DFT results

Crystal & Symmetry & Method & Remark & Calculated band gap [eV] \\
\hline
Nd3Te4 & I-43d & vdW-DF-cx & 4f levels left out & 0.00 \\